Calculated properties

Sb substituting for Sn (site 2 of 5) in Sn5Ge8Si (Cm) (1 in 15) was studied in DFT (LDA), where its substitution energy E_sub equals 0.58 eV.